Calculated properties

Calculations on the Rh (111) [Fm-3m]/AlO<sub>2</sub>H (100) [Pnma] contact with r2SCAN+rVV10 with HSE06 band edges (remark: this method failed a lab check: a barrier's change between two metals on one substrate) yield an electron barrier of 3.79 eV and a hole barrier of 4.06 eV. With r2SCAN+rVV10, we obtain for an AuZn (111) [Pm-3m]/Sb<sub>2</sub>Te<sub>3</sub> (0001) [R-3m] stack a shortest distance across of 2.72 Å and an interface dipole of 0.426 eV. With HSE06 with r2SCAN's spin-orbit shift, we obtain for SnSb2Te4 on SnS a computed lower sheet's gap of 2.13 eV and a computed upper sheet's gap of 0.585 eV. Calculations on a PbS (100) [Fm-3m]/CdS (100) [F-43m] stack with r2SCAN+rVV10 yield a work of separation of 0.645 J/m², a shortest distance across of 2.64 Å and an interface dipole of -0.385 eV.